Computed values

T2-MgAl2C2 (space group P-3m1), +1.2% biaxial strain in the (0001) plane by HSE06@PBE -> calculated lowest direct band-gap energy E_dir 3.777 eV